Q: What does HSE06 ΔSCF on r2SCAN geometries give for an O atom (neighbours Zn at 1.94 Å (which has 5 O), Zn at 2.01 Å (4 O), In at 2.21 Å (6 O), In at 2.21 Å (5 O); 3.73 Å from the defect) at an O vacancy (charge 0; the missing O was bonded to 1 Ga and 3 Zn; nearest metals Ga at 1.6 Å, Zn at 1.7 Å, Zn at 1.9 Å, Zn at 2.4 Å and Zn at 3.4 Å) in amorphous In-Ga-Zn-O (In:Ga:Zn = 2:1:3) (remark: not checked against measurements; a learned potential made the glass)?
A: The EB(O 1s) − ⟨EB(O 1s, defect-free film)⟩ is -0.20 eV.

Q: What does r2SCAN ΔSCF on r2SCAN+rVV10 geometries give for an O atom (bonded to C and Ti; one of 4 alike) of intact adsorbed Ti(OMe)4 on Si(100)-(2×1) with every dimer capped by one OH and one H, the OH groups aligned on one side of the row (adsorbed at a surface density of 0.85 × 10¹⁴ per cm²) (remark: not checked against measurements; the surface is metastable, as it has a lower form; at best metastable, as a reacted form is lower)?
A: The core-level O 1s binding-energy shift (relative to O bonded to C and Ti in gaseous Ti(OMe)4) is -1.21 eV, the initial-state part of the O 1s shift (relative to O bonded to C and Ti in gaseous Ti(OMe)4) is 0.16 eV and the final-state (screening) part of the O 1s shift (relative to O bonded to C and Ti in gaseous Ti(OMe)4) is -1.37 eV.

Task: estimate the r2SCAN ΔSCF on r2SCAN+rVV10 geometries result for an O atom (in C4H10AlO; bonded to C and Al; accepting an H bond from O) of the adsorbed product of the step O-AlEt2* + H2O2 → O-AlEt(OEt)* + H2O (earlier: AlEt3 monomer binds at O-H and loses Et as C2H6) on α-Al2O3 (0001) (hydroxylated, bridging OH: 15.3 nm⁻²) (adsorbed at a surface density of 0.73 × 10¹⁴ per cm²) (remark: not checked against measurements; the product may have lower forms).
Answer: ΔEB(O 1s) relative to gas-phase H2O2 (O bonded to H and O) -5.65 eV, initial-state O 1s core-level shift vs. O bonded to H and O in gas-phase H2O2 -3.54 eV and O 1s CLS final-state component relative to gas-phase H2O2 O bound to H and O -2.11 eV

Q: What does HSE06 ΔSCF give for an O atom (bonded to 1 Si at 1.60 Å and 1 Ga at 1.81 Å with an angle of 120°; 3.1 Å from the defect's centre; 1.0 Å into the amorphous SiO2 from the interface at the metal face (0001) of Al0.25Ga0.75N) at a Ga dangling bond (backed by three N) (charge -1; 0.2 Å into the Al0.25Ga0.75N from the interface at the metal face (0001) of Al0.25Ga0.75N) in a stack of SiO2 on the polar faces of Al0.25Ga0.75N (remark: atoms' shifts narrowly missed their lab check; one small model of the interface)?
A: The O 1s core-level shift (CLS) referenced to the same atom in the defect-free cell is -0.60 eV.

Task: estimate the r2SCAN ΔSCF result for an O atom (neighbours Ga at 1.86 Å (which has 4 O), Ga at 1.92 Å (4 O), In at 2.12 Å (5 O); 2.67 Å from the defect) at an O vacancy holding one H (charge +1; as H on metal; the missing O was bonded to 2 In, 1 Ga and 1 Zn; nearest metals In at 2.0 Å, Zn at 2.1 Å, In at 2.4 Å, Ga at 3.0 Å and Ga at 3.3 Å) in amorphous In-Ga-Zn oxide (In:Ga:Zn = 1:3:2) (remark: not checked against measurements; a learned potential made the glass; without the cell's charged background, about 0.2 eV higher per unit of positive charge).
Answer: EB(O 1s) − ⟨EB(O 1s, defect-free film)⟩ 0.64 eV

Q: What does HSE06 ΔSCF on r2SCAN geometries give for As substituting for Ge complexed with Si substituting for Ge in rutile germania in P42/mnm (charge -1, atom: O with 1 Si at 1.74 Å, 1 Ge at 1.88 Å and 1 As at 2.05 Å, 1.7 Å from the defect) (remark: such values missed their lab check)?
A: The O 1s core-level shift (CLS) referenced to the ideal bulk crystal is -1.13 eV.

Q: What does HSE06 ΔSCF on r2SCAN+rVV10 geometries give for an O atom (in C3H7O2V; bonded to V) of the adsorbed product of the step O-VO(OiPr)2* + H → O-VO(OiPr)* + iPrOH (earlier: VO(OiPr)3 binds at O-H and loses OiPr as iPrOH) on (101) face of alpha-cristobalite SiO2 carrying 4.9 hydroxyls per square nanometre as single silanols (adsorbed at a surface density of 0.61 × 10¹⁴ per cm²) (remark: not checked against measurements; the product may have lower forms)?
A: The core-level O 1s binding-energy shift (relative to O bonded to V in gaseous VO(OiPr)3) is -0.32 eV.

Q: What does r2SCAN ΔSCF on HSE06 geometries give for an O atom (bonded to 1 H at 1.01 Å, 1 Zn at 1.99 Å and 2 Hf at 2.13 to 2.66 Å; bonded to the added H; 0.4 Å into the amorphous HfO2 from the interface) at a Zn vacancy with added H (charge -1; 1.4 Å into the amorphous InGaZn4O7 from the interface) in a stack of non-crystalline HfO2 layer over a non-crystalline InGaZn4O7 underlayer (remark: atoms' shifts narrowly missed their lab check; one small model of the interface; includes a wider rearrangement of the stack; the passivant doesn't stay bonded at the defect)?
A: The O 1s chemical shift from the average binding energy in the bulk-like region of the amorphous HfO2 in the absence of the defect is 1.23 eV.

Task: estimate the HSE06 ΔSCF result for an added O atom (bonded to 3 Ga at 1.95 to 2.00 Å; 0.3 Å into the amorphous SiO2 from the interface at the Ga face (0001) of GaN) at a Ga dangling bond (backed by three N) with added O (charge -1; 0.2 Å into the GaN from the interface at the Ga face (0001) of GaN) in a stack of SiO2/GaN stack with interfaces on the polar GaN faces (remark: atoms' shifts narrowly missed their lab check; one small model of the interface).
Answer: O 1s chemical shift from the average binding energy in the bulk-like region of the amorphous SiO2 in the absence of the defect -2.69 eV

Task: estimate the LAK ΔSCF on r2SCAN geometries result for an O atom (neighbours Zn at 2.02 Å (which has 4 O), In at 2.12 Å (5 O), In at 2.16 Å (5 O), Zn at 2.26 Å (4 O); 1.61 Å from the defect) at an O vacancy (charge +2; the missing O was bonded to 2 In and 2 Zn; nearest metals Zn at 2.1 Å, Zn at 2.2 Å, In at 2.3 Å, In at 2.8 Å and In at 3.3 Å) in amorphous indium-zinc oxide (1:1 In:Zn) (remark: not checked against measurements; a learned potential made the glass; without the cell's charged background, about 0.2 eV higher per unit of positive charge).
Answer: EB(O 1s) − ⟨EB(O 1s, defect-free film)⟩ 1.03 eV

Q: What does r2SCAN ΔSCF give for an O atom (bonded to 2 Hf at 2.01 to 2.02 Å and 1 Ti at 2.11 Å; 2.9 Å from the defect's centre; 2.1 Å into the monoclinic HfO2(001) from the electrode's outer plane) at interstitial B (0.6 Å outside the electrode's outer plane) in a stack of monoclinic HfO2(001) between Ti3AlC(001) electrodes (remark: atoms' shifts narrowly missed their lab check; one small model of the interface; the stack's own moments are left out)?
A: The O 1s core-level shift (CLS) referenced to the same atom in the defect-free cell is -0.26 eV.

Task: estimate the HSE06 ΔSCF result for an O atom (bonded to 3 Al at 1.78 to 1.83 Å; 5.3 Å into the amorphous Al2O3 from the interface) in a stack of amorphous Al2O3 on amorphous InGaZnO4 (remark: atoms' shifts narrowly missed their lab check; one small model of the interface).
Answer: core-level shift (CLS) of O 1s from its mean binding energy at interior sites of the amorphous Al2O3 0.07 eV

Task: estimate the LAK ΔSCF on r2SCAN geometries result for a hydroxyl's O at an O vacancy holding two H (charge +2) in amorphous indium-zinc oxide (1:5 In:Zn) (remark: a learned potential made the glass; without the cell's charged background, about 0.2 eV higher per unit of positive charge; some sites include a lasting rearrangement of the glass).
Answer: mean shift in O 1s core-electron binding energy (ΔCEBE) across 6 sites, measured from the oxygen average in the defect-free film 1.70 eV, shift in O 1s core-electron binding energy (ΔCEBE) from the O average of the film without defects, minimum of 6 sites 0.97 eV and highest of 6 site-resolved oxygen 1s binding-energy shifts, with the oxygen mean in the defect-free film taken as zero 2.27 eV

Task: estimate the PBEsol ΔSCF on r2SCAN+rVV10 geometries result for an O atom (in C9H21O3Ti; bonded to C and Ti, and to Hf of the surface; one of 2 alike) of the adsorbed product of the step O-H* + Ti(OiPr)4 → O-Ti(OiPr)3* + iPrOH on hydroxylated m-HfO2(-111) slab with 2.3 singly coordinated and 2.3 bridge-bonded OH groups per nm² of surface (adsorbed at a surface density of 0.76 × 10¹⁴ per cm²) (remark: not checked against measurements; the product may have lower forms).
Answer: O 1s core-level shift (CLS) vs. O bonded to C and Ti in gas-phase Ti(OiPr)4 0.10 eV

Task: estimate the r2SCAN ΔSCF result for an O atom (neighbours In at 2.08 Å (which has 5 O), In at 2.18 Å (5 O), In at 2.27 Å (4 O), In at 2.35 Å (5 O); 2.91 Å from the defect) at an O vacancy holding two H (charge 0; as two H on metals; the missing O was bonded to 2 In and 1 Ga; nearest metals In at 1.8 Å, In at 2.1 Å, Ga at 2.9 Å, In at 3.2 Å and In at 3.5 Å) in amorphous In-Ga-Zn-O (In:Ga:Zn = 10:1:1) (remark: not checked against measurements; a learned potential made the glass).
Answer: EB(O 1s) − ⟨EB(O 1s, defect-free film)⟩ 0.02 eV

Q: What does LAK ΔSCF on r2SCAN geometries give for an O atom (bonded to 2 Al at 1.77 to 1.87 Å and 1 W at 2.53 Å; bonded to the added W; 4.6 Å into the amorphous Al2O3 from the electrode's outer plane) at W on Al's site (2.4 Å into the amorphous Al2O3 from the electrode's outer plane) in a stack of amorphous Al2O3 between W(110) electrodes with 6.2 more O per nm² (remark: atoms' shifts narrowly missed their lab check; one small model of the interface; the stack has a lower, rebuilt form; includes a wider rearrangement of the stack; the shift's zero is unsure by a few tenths of an eV)?
A: The O 1s CLS vs. the mean BE 3–5.5 Å from the metal in defect-free a-Al2O3 is -2.17 eV.

Q: What does HSE06 ΔSCF on r2SCAN geometries give for an O atom (neighbours Zn at 2.05 Å (which has 4 O), Zn at 2.07 Å (4 O), Zn at 2.07 Å (5 O), In at 2.16 Å (5 O)) in amorphous indium-zinc oxide (1:2 In:Zn) (no defects, quench #6) (remark: not checked against measurements; a learned potential made the glass)?
A: The EB(O 1s) − ⟨EB(O 1s, defect-free film)⟩ is -0.27 eV.

Q: What does HSE06 ΔSCF give for an O atom (bonded to 2 Si at 1.60 to 1.75 Å with an angle of 160°; 3.3 Å from the defect's centre; 0.1 Å into the Si from the Si/SiO2 interface at the channel's upper face) at interstitial H (charge -1; 0.9 Å into the Si from the Si/SiO2 interface at the channel's upper face) in a stack of HfO2/SiO2 on Si(001) (remark: atoms' shifts narrowly missed their lab check; one small model of the interface)?
A: The O 1s core-level shift (CLS) referenced to the same atom in the defect-free cell is -1.45 eV.

Task: estimate the LAK ΔSCF on r2SCAN geometries result for an O atom (neighbours Zn at 1.93 Å (which has 3 O), Zn at 1.97 Å (4 O), Zn at 2.01 Å (4 O), Zn at 2.02 Å (4 O); 2.79 Å from the defect) at an O vacancy (charge 0; the missing O was bonded to 5 Zn; nearest metals Zn at 1.9 Å, Zn at 2.0 Å, Zn at 2.1 Å, Zn at 2.4 Å and Zn at 2.6 Å) in amorphous gallium-zinc oxide (1:5 Ga:Zn) (remark: not checked against measurements; a learned potential made the glass).
Answer: EB(O 1s) − ⟨EB(O 1s, defect-free film)⟩ -0.03 eV

Task: estimate the r2SCAN ΔSCF on r2SCAN+rVV10 geometries result for an O atom (in ClMoO2; bonded to Mo) of reacted MoO2Cl2 (split into ClMoO2 (on Ga and O) and Cl (on Ga)) on bare β-Ga2O3 (010) surface (adsorbed at a surface density of 0.73 × 10¹⁴ per cm²) (remark: not checked against measurements; the surface is metastable, as it has a lower form; other products may be lower; less sure, as electrons probably drifted into a level that the hole pulls down).
Answer: O 1s binding energy minus that of O bonded to Mo in gaseous MoO2Cl2 -1.55 eV and O 1s BE shift due to final-state effects, referenced to O bound to Mo in MoO2Cl2 vapor -1.42 eV

Q: What does PBEsol ΔSCF on HSE06 geometries give for an O atom (bonded to 3 Ga at 1.89 to 1.93 Å; 3.0 Å from the defect's centre; 1.4 Å into the β-Ga2O3 from the interface) at interstitial H (charge -1; 1.1 Å into the β-Ga2O3 from the interface) in a stack of β-phase Ga2O3(-201) with an amorphous SiO2 overlayer (remark: atoms' shifts narrowly missed their lab check; one small model of the interface; includes a wider rearrangement of the stack; a lower structure may be missing)?
A: The O 1s core-level shift (CLS) referenced to the same atom in the defect-free cell is -0.20 eV, the initial-state contribution to the O 1s core-level shift relative to the same atom without the defect is -0.10 eV and the screening part of the defect-induced O 1s core-level shift (same atom, with vs. without the defect) is -0.10 eV.

Task: estimate the HSE06 ΔSCF result for an O atom (bonded to 1 Ga at 1.97 Å and 2 In at 2.10 to 2.11 Å; 2.4 Å from the defect's centre; 1.4 Å into the amorphous InGaZnO4 from the interface) at an O vacancy (charge +2; 2.2 Å into the amorphous InGaZnO4 from the interface) in a stack of non-crystalline SiO2 layer over a non-crystalline InGaZnO4 underlayer (remark: atoms' shifts narrowly missed their lab check; one small model of the interface; includes a wider rearrangement of the stack; an unsure alignment; the defect has rebonded away from its first site).
Answer: O 1s chemical shift from the average binding energy in the bulk-like region of the amorphous InGaZnO4 in the absence of the defect 0.43 eV

Task: estimate the r2SCAN ΔSCF result for an O atom (of a hydroxyl; neighbours Zn at 1.92 Å (which has 4 O), Zn at 2.13 Å (4 O); H at 0.967 Å; 0.97 Å from the defect) at interstitial H (charge -1; as a hydroxyl; nearest metals Zn at 2.5 Å, Zn at 2.6 Å, Zn at 2.7 Å, Zn at 2.7 Å and In at 2.9 Å) in amorphous In-Zn oxide (In:Zn = 1:3) (remark: a learned potential made the glass; it may ionize in a larger cell; metals trap two of the electrons, and in HSE06 such forms are almost never as stable as charge +1; includes a lasting rearrangement of the glass; without the cell's charged background, about 0.2 eV higher per unit of positive charge).
Answer: EB(O 1s) − ⟨EB(O 1s, defect-free film)⟩ 0.57 eV

Task: estimate the RPBE ΔSCF on r2SCAN+rVV10 geometries result for an O atom (bonded to C; O-C 1.18 Å; one of 4 alike) of intact adsorbed dicobalt hexacarbonyl tert-butylacetylene on pristine Rh(111) (adsorbed at a surface density of 1.01 × 10¹⁴ per cm²) (remark: not checked against measurements; partly dissociated, with a bond stretched by over 18%; at best metastable, as a reacted form is lower).
Answer: ΔEB(O 1s) + Φ(adsorbate-free surface), relative to gaseous Co2(CO)6(HC≡CtBu), O bonded to C -3.45 eV